monoclinic HfO₂(001) hydroxylated to 7.6 bridged OH groups/nm², surface O atom (bonded to 2 Hf, and to N of the adsorbate; accepting an H bond from O; 0.2 Å below the adsorbate-free surface's top heavy atom) beside reacted NF3 (split into NO (with O from the slab, on O) and 3 × F (on Hf)), adsorbate coverage of 0.95 per nm² by r2SCAN on r2SCAN+rVV10 geometries (remark: other products may be lower; less sure, as electrons probably drifted into a level that the hole pulls down) -> Bader charge on O in the core-hole state, including the charge of the hole -0.60 e
hexagonal zirconium (Zr) (space group P6₃/mmc, no. 194), vacancy-mediated migration of La, substituting for Zr, as a complex with a vacant Zr site by r2SCAN (remark: this method missed its lab check on differences between solutes) -> activation energy of diffusion with equilibrium vacancies 2.74 eV, diffusion activation energy at constant vacancy concentration 0.45 eV
hydroxylated α-Al2O3(0001), with 15.3 bridging OH per nm², surface O atom (bonded to 2 Al, and to Sb of the adsorbate; accepting an H bond from O; 0.1 Å above the adsorbate-free surface's top heavy atom) beside the adsorbed product of the step O-H* + Sb(NMe2)3 → O-Sb(NMe2)2* + HNMe2, coverage 0.73 per nm² by r2SCAN ΔSCF on r2SCAN+rVV10 geometries (remark: its lab check passed, but had no case like this; the product may have lower forms; less sure, as electrons probably drifted into a level that the hole pulls down) -> O 1s binding energy (referenced to the vacuum level of the adsorbate-free surface, calibrated to one measured line) 534.43 eV, ΔE_B(O 1s) relative to the substrate line 0.19 eV, relaxation contribution to the O 1s chemical shift with respect to the substrate peak -0.28 eV
Si dangling bond back-bonded to three O atoms near the interface of SiO₂ on Si₀.₇₅Ge₀.₂₅(110) strained to Si, 4.3 Å into the amorphous SiO2 from interface 2, total charge 0, reaction: Si-Cl + H2O → Si-OH + HCl by r2SCAN+rVV10 (remark: one path at one site in one model; an end point may not be fully relaxed; not checked against measurements) -> E_a,fwd 0.99 eV, reverse barrier 0.52 eV, reaction energy ΔE_r (E_FS − E_IS) 0.47 eV
parallel bilayer of GaSe-type GaTe in AbbA BccB stacking, bottom-up stacking notation, uppercase anions by rev-vdW-DF2 (remark: not checked against measurements; sensitive to the choice of valence shells) -> distance from the top atomic plane of the lower layer to the bottom atomic plane of the upper layer 3.403 angstrom
amorphous oxide with a metal composition of In:Ga:Zn = 2:3:1, O atom (bonded to 3 Ga; 3.58 Å from the defect) at interstitial H (charge +1; as a hydroxyl; nearest metals Ga at 2.3 Å, In at 2.6 Å, In at 2.7 Å, In at 2.9 Å and In at 2.9 Å) by r2SCAN (remark: not checked against measurements; a learned potential made the glass; without the cell's charged background, about 0.2 eV higher per unit of positive charge; with the core hole its sign may differ) -> O 1s binding energy shift in the initial-state approximation, relative to the O mean in the pristine film 0.35 eV, initial-state chemical shift of the O 1s XPS binding energy from the same atom's defect-free value 0.12 eV
Si2N2O (space group Cmc21), F on O's site next to O on N's site, charge +1, spin 1/2, about C1 symmetry, nucleus: Si with 2 N at 1.71 Å and 1 O at 1.86 Å, with the most spin by r2SCAN on HSE06 geometries (remark: this charge is never the stable one; the isotropic part lacks core polarization) -> ²⁹Si Fermi contact term -1390 MHz, ²⁹Si dipolar hyperfine coupling T (A∥ = a_iso + 2T) -57.6 MHz
α-quartz silicon dioxide (space group P3₂21, no. 154), S–Mg complex (SO–MgSi), charge +1, spin 1/2, about C1 symmetry, nucleus: O with 1 Si at 1.57 Å and 1 Mg at 1.84 Å, 3.06 Å from the atom with the most spin by r2SCAN on HSE06 geometries (remark: this charge is never the stable one) -> ¹⁷O C_Q -2.34 MHz, local spin population from Voronoi analysis 0.011 electrons
monoclinic Hf₀.₅Zr₀.₅O₂ of space group P21/c doped with La at a 6.25% cation-site fraction and Cl at a 3.12% anion-site fraction, σ = 0, single SQS configuration, Hf₁₅Zr₁₅La₂O₆₂Cl₂ by LDA -> tr(ε^S)/3 (static, relative) 19.4, smallest principal value of ε_r^S (static) 16.4, intermediate principal clamped static permittivity ε^S 20.2, highest principal static relative permittivity at constant strain 21.6
trigonal tungsten semicarbide (W₂C) (space group P3̄1m, no. 162), vacancy-mediated migration of Ge, substituting for W, as a complex with a vacant W site by RPBE on r2SCAN geometries (remark: not checked against measurements; activation energies built on it missed their lab check) -> energy barrier for migration parallel to [001] 3.12 eV, upper bound on the migration barrier for three-dimensional diffusion 3.58 eV, energy of the highest solute–vacancy exchange transition state above the lowest-energy solute–vacancy pair 2.83 eV
dissociation of adsorbed HCl into adsorbed Cl and H on Si-terminated NiSi₂(111) precovered with 10.4 Si per nm², surface cell area 1.15 nm² by harmonic transition-state theory on r2SCAN+rVV10//rev-vdW-DF2 (remark: the same calculation in rev-vdW-DF2 missed its lab check on clean surfaces' barriers) -> base-10 logarithm of the forward reaction rate constant in s⁻¹ at 200 °C 12.2, base-10 logarithm of the forward reaction rate constant in s⁻¹ at 300 °C 12.3, base-10 logarithm of the forward reaction rate constant in s⁻¹ at 400 °C 12.3, log10 of the backward rate constant in site⁻¹ s⁻¹ at 300 °C and unit coverages -2.9, log10 of the reactive uptake coefficient per gas-surface collision at T = 300 °C 0.0
gas-phase dissociative electron attachment e⁻ + Ru(NH2)(hfac)(CO)2 → Ru(NH2)(hfac)(CO)⁻ + CO, hfac: hexafluoroacetylacetonato by B2GP-PLYP-D3(BJ)//ωB97X-D3(BJ) (remark: not checked against measurements) -> thermochemical threshold E_th(0 K) -0.82 eV
hydroxylated m-ZrO₂(001) (7.5 bridging OH nm⁻²) after exchange of 3.7 OH nm⁻² for Cl, reaction OH(surface) + 1/2 Cl2(g) → Cl(surface) + 1/2 O2(g) + 1/2 H2(g), 1.07 nm² surface cell by RPBE//r2SCAN+rVV10 (remark: not checked against measurements) -> average ΔE of reaction over the coverage range from zero to the present coverage 1.40 eV
β-silicon nitride, vacancy–Ti complex (VN–TiSi), nitrogen site having 3 silicon neighbours, mean distance 1.73 Å, excess of spin-up over spin-down worth 0 μB at charge +3 and 1 μB at charge +2, charge +3 relaxed to a metastable form by HISS (remark: one charge is never the lowest (negative U); this method missed its lab check) -> (3+/2+) defect level above the top of the valence band 0.78 eV, (3+/2+) defect level below the bottom of the conduction band 5.85 eV
O-precovered Ru(0001) (0.25 ML, hcp sites, 2×2), F atom (bonded to C, and to Ru of the surface) of intact adsorbed CH3F, adsorbate coverage of 0.99 per nm² by PBEsol ΔSCF on r2SCAN+rVV10 geometries (remark: its lab check passed, but had no case like this) -> F 1s BE (vs. E_F, one-point calibration to experiment) 686.41 eV
amorphous In-Ga-Zn oxide (In:Ga:Zn = 3:1:1), O atom (neighbours Zn at 1.91 Å (which has 4 O), Zn at 2.04 Å (5 O), In at 2.11 Å (5 O), In at 2.24 Å (6 O)), defect-free, quenched sample 8 by LAK ΔSCF on r2SCAN geometries (remark: not checked against measurements; a learned potential made the glass) -> oxygen 1s core-level binding energy minus its mean value in the film without defects -0.35 eV
zinc blende AlN with Sr on 4.17% of the cation sites and Si on 4.17% of the cation sites, stress-free, one quasi-random Al44Sr2Si2N48 cell by r2SCAN (remark: not checked against measurements) -> energy relative to the wurtzite phase 66.8 meV per formula unit
rhombohedral barium titanium oxide, Zn at an interstitial site (Znᵢ) by HSE06 (remark: a lower state may be missing; this method missed its lab check on levels) -> free-to-bound emission linewidth at room temperature (hole capture in charge state +1) 0.72 eV
aqueous half-reaction [VOF(OH)2] + 2 H2O + H⁺ + e⁻ ⇌ [VOF(OH)(H2O)3] by ωB97M-V/SMD//B3LYP-D4 with no outer waters (remark: this method missed its lab check; the method's mean absolute error on like measurements is 0.49 V) -> standard reduction potential on the SHE scale 0.66 V
H transfer from adsorbed CH₃CHCH₃ to the Mo/Si-terminated tetragonal MoSi₂(110) surface to give CH₃CCH₃* and H* by r2SCAN+rVV10//rev-vdW-DF2 (remark: the same calculation in rev-vdW-DF2 missed its lab check) -> barrier height from the adsorbed reactant to the transition state 0.81 eV
in-diffusion of C at ferromagnetic Co(0001), carbon at 2.1 atoms per nm², moving from its lowest energy minimum at depths up to 2.15 Å to its lowest at depths of 2.15 to 4.3 Å by BEEF-vdW on rescaled rev-vdW-DF2 geometries (remark: the same calculation in rev-vdW-DF2 missed its lab check; a lower route may have been missed) -> overall energy barrier without zero-point correction 1.74 eV
2H-aluminum nitride, Co atom occupying an Al lattice site (CoAl), charge -1, spin 3/2, about C3v symmetry, nucleus: N with 4 Al at 1.89 to 1.90 Å, 3.09 Å from the atom with the most spin by HSE06 -> isotropic hyperfine parameter A_iso of ¹⁴N 0.65 MHz, dipolar hyperfine coupling T of ¹⁴N (A∥ = A_iso + 2T) 0.30 MHz, ¹⁴N NQCC -0.02 MHz, local spin population from Voronoi analysis 0.009 electrons, spin-up minus spin-down s occupation in the atom's PAW sphere 0.001 electrons, p-orbital spin population in the atom's PAW sphere 0.005 electrons
the reaction AlH2(iPr-amd)* → AlH(iPr-amd)* + H* on Al/Cu-terminated η2-CuAl(001) (axes b < c < a), iPr-amd: N,N'-diisopropylacetamidinate by RPBE//rev-vdW-DF2 -> barrier height from the adsorbed reactant to the transition state 0.91 eV, TS energy vs. gas-phase reactant 0.42 eV
bare rutile TiO2(110), ordered monolayer of the phosphonic acid C11H25O4P (R-PO(OH)2 → RPO3H* + H*, R = 11-hydroxyundecyl, H* on a surface anion), 2.61 molecules per nm², 1 per cell by rev-vdW-DF2 (remark: this kind of calculation missed its lab check; sensitive to the slab's thickness; such changes were mostly too negative) -> work function change upon coating (vacuum level shift, no band bending) -0.43 eV
cubic OsAl (space group Pm3̄m, no. 221), suspended (111)-oriented film, 3.03 nm in thickness,, 35 atomic planes thick, aluminum outermost on each side by PBEsol + non-self-consistent spin-orbit coupling on rescaled r2SCAN geometries -> density of states at the Fermi level 0.735 states/(eV atom)
cubic yttrium(III) oxide (space group Ia3̄, no. 206), O–Hf complex (Oᵢ–Hf_Y), ground-state structure at each charge state q by HSE06 (remark: not checked against measurements) -> ΔE_f (q = -1, E_F = E_VBM) at a hydrostatic volume change ΔV/V_0 = -1.5% 4 meV, ΔE_f (q = -1, E_F = E_VBM) at a hydrostatic volume change ΔV/V_0 = +1.5% -6 meV, ΔE_f at -2% biaxial strain in the (001) plane, lowest-energy defect orientation, q = -1, E_F = E_VBM -2 meV, ΔE_f at +2% biaxial strain in the (001) plane, lowest-energy defect orientation, q = -1, E_F = E_VBM -47 meV, formation enthalpy change of the defect in charge state -1 with uniaxial loading along [110] to -1% strain, preferred orientation, Fermi energy at the valence-band edge -31 meV, formation enthalpy change of the defect in charge state -1 with uniaxial loading along [110] to +1% strain, preferred orientation, Fermi energy at the valence-band edge -34 meV
cubic gallium(III) arsenide (GaAs) (space group F4̄3m, no. 216), Bi dopant on the As sublattice at the Ga-core Lomer dislocation (pure edge), Burgers vector 1/2⟨110⟩, line along ⟨110⟩, glide plane (001), core structure: 5/7 ring, one defect per 16.0 Å of line by r2SCAN (remark: the crystal between the cell's cores is strongly sheared) -> distance between Bi and its closest neighboring atom at the core, charge 0 2.73 angstrom, q_Löwdin(Bi) at the dislocation core, defect charge q = 0 0.18 e, separation between the most favourable binding site and the centre of the dislocation core in charge state 0 2.6 angstrom, Voronoi excess volume, before segregation, of its most favourable core site at charge 0 23.7 %
bare CoSi2(111), ending in a Si-Co-Si trilayer, ordered monolayer of the carboxylic acid C19H38O2 (R-COOH → RCOO* + ½ H2, R = octadecyl), 2-molecule cell, 4.1 molecules/nm² by rev-vdW-DF2 (remark: this kind of calculation missed its lab check) -> film thickness from the topmost atom of the uncoated substrate to the topmost atom of the monolayer, ignoring hydrogen 18.8 angstrom
Mo(CH2CHCH2)4 adsorbed on Mo(110) precovered with 11.4 O per nm², 1.75 nm² cell by rev-vdW-DF2 (remark: this method missed its lab check on clean surfaces; the layer has a lower arrangement that the search missed; it binds differently on the clean surface) -> weakening of adsorption relative to the clean surface (positive if weaker) 1.36 eV
hexagonal tungsten carbide (WC) (space group P6̄m2, no. 187), Br bound to the W vacancy, bromine with 6 C and 2 W in its coordination shell by r2SCAN (remark: not checked against measurements; the small cell strains the interstitial, raising its energy) -> interstitial Br–vacancy binding energy without zero-point correction (positive = attractive) 7.73 eV, interstitial Br–vacancy binding energy including zero-point energy (positive = attractive) 7.77 eV
Zr diffusion along the coincidence interface of Ir(111) with O-terminated α-quartz SiO2(0001), matched at 13:4 surface cells, rotated by 13.9°, SiO2 strained by -0.4% and -0.4% by RPBE (remark: the same calculation in r2SCAN missed its lab check; an idealized interface; metastable, as the host can rebuild around the defect; the defect probably lies lower away from the interface; may depend on the cell's width) -> sum of migration energy along [1̄01] and any defect formation energy 2.28 eV, sum of migration energy along [12̄1] and any defect formation energy 2.28 eV, activation energy difference relative to bulk diffusion, along the easiest direction -1.58 eV, Q_gb,min − Q_bulk + E_seg -4.97 eV
B-Ta2O5 (space group C2/c), B on O's site, on the 8f site with 2 Ta neighbours at a mean 1.92 Å by HSE06 (remark: this charge state isn't settled) -> shortest B–O bond length, q = +5 1.41 angstrom, displacement of B from the lattice site in charge state +5 2.23 angstrom, shortest B–O bond length, q = +3 1.37 angstrom, displacement of B from the lattice site in charge state +3 1.65 angstrom, shortest B–O bond length, q = -1 1.40 angstrom, displacement of B from the lattice site in charge state -1 1.29 angstrom